Computed values

[r2SCAN with half a core hole] amorphous InGaZnO4, O atom (neighbours Zn at 1.90 Å (which has 3 O), Zn at 2.00 Å (4 O), In at 2.17 Å (5 O); 2.03 Å from the defect) at an O vacancy (charge +2; the missing O was bonded to 1 In and 3 Zn; nearest metals Zn at 2.2 Å, In at 2.2 Å, Zn at 2.4 Å, Zn at 2.5 Å and Zn at 3.3 Å), 1 eV broadening, energy scale calibrated to ZnO's measured peak (remark: such values missed their lab check; a learned potential made the glass): O K-edge onset energy (σ = 0.25 Mb) = 531.45 eV, center of gravity of the O K-edge absorption from 528 to 548 eV = 538.09 eV, E_peak (O K-edge XAS, peak 1 of 2) = 533.7 eV, energy of the 2nd of 2 maxima in the oxygen K-edge X-ray absorption spectrum = 537.4 eV
[r2SCAN with half a core hole] amorphous Ga2O3, O atom (neighbours Ga at 1.84 Å (which has 4 O), Ga at 1.86 Å (4 O), Ga at 2.03 Å (5 O)), defect-free, quenched sample 1, 1 eV broadening, energy scale calibrated to ZnO's measured peak (remark: such values missed their lab check; a learned potential made the glass): O K-edge onset energy (σ = 0.25 Mb) = 532.86 eV, center of gravity of the O K-edge absorption from 528 to 548 eV = 539.34 eV, E_peak (O K-edge XAS, peak 1 of 3) = 536.8 eV, energy of the 2nd of 3 maxima in the oxygen K-edge X-ray absorption spectrum = 539.9 eV, O K-edge absorption peak energy (3rd of 3 peaks) = 545.7 eV
[LAK with a full core hole on r2SCAN geometries] a-In–Ga–Zn–O with cation ratio In:Ga:Zn = 4:2:3, O atom (of a hydroxyl; neighbours Zn at 2.02 Å (which has 4 O), In at 2.29 Å (6 O), Zn at 2.32 Å (5 O); H at 0.970 Å; 0.97 Å from the defect) at interstitial H (charge +1; as a hydroxyl; nearest metals Zn at 2.3 Å, Zn at 2.6 Å, Zn at 2.7 Å, In at 2.8 Å and In at 2.8 Å), 1 eV broadening, energy scale calibrated to ZnO's measured peak (remark: such values missed their lab check; a learned potential made the glass): O K-edge onset energy (σ = 0.25 Mb) = 533.08 eV, center of gravity of the O K-edge absorption from 528 to 548 eV = 539.13 eV, E_peak (O K-edge XAS, peak 1 of 3) = 535.2 eV, energy of the 2nd of 3 maxima in the oxygen K-edge X-ray absorption spectrum = 539.9 eV, O K-edge absorption peak energy (3rd of 3 peaks) = 543.7 eV
[LAK with a full core hole on r2SCAN geometries] a-In–Ga–Zn–O with cation ratio In:Ga:Zn = 2:1:1, O atom (neighbours Ga at 1.94 Å (which has 4 O), Zn at 2.06 Å (5 O), In at 2.07 Å (6 O), In at 2.23 Å (5 O)), defect-free, quenched sample 4, 1 eV broadening, energy scale calibrated to ZnO's measured peak (remark: such values missed their lab check; a learned potential made the glass): O K-edge onset energy (σ = 0.25 Mb) = 531.92 eV, center of gravity of the O K-edge absorption from 528 to 548 eV = 538.82 eV, E_peak (O K-edge XAS, peak 1 of 3) = 533.8 eV, energy of the 2nd of 3 maxima in the oxygen K-edge X-ray absorption spectrum = 537.4 eV, O K-edge absorption peak energy (3rd of 3 peaks) = 539.8 eV